We ran N12 on orthorhombic MgRuAl [Pmmm] and found that its density of states within about 0.4 eV of the Fermi level is 0.513 states/eV per atom, its spin polarisation near the Fermi level is -2.35 % and its largest spin moment on one atom is 0.135 μB.
When monoclinic Na2TlInBr4 [P2/m] (uniaxial [100] strain of +1.5%) is calculated with N12, the volume is 31.5 Å³ per atom.
We ran SevenNet-0 (machine-learned potential) on orthorhombic HfCo5 [Cmmm] and found that its volume is 12.1 Å³ per atom.
We ran r²SCAN+SOC on tetragonal NbCu2 [I4/mmm] and found that its density of states within about 0.2 eV of the Fermi level is 0.765 states/eV per atom.
We ran DFT (r2SCAN) on Fr2AuCl5 [P4/mmm] (on the lattice of Fr2CuCl5) and found that its lowest optical phonon at the zone centre (negative if imaginary) is 38.33 cm⁻¹.
When Hf4TaW3Si4 [I-42m] (-1.5% biaxial strain in the (001) plane) is calculated with HISS (remark: doubtful), the density of states within about 0.4 eV of the Fermi level is 0.333 states/eV per atom.
We ran hybrid DFT (HSE06) on Ti2HfC [P63/mmc] and found that its bulk modulus is 144 GPa.
When cubic YRhTe [F-43m] is calculated with TM, the volume is 22.4 Å³ per atom.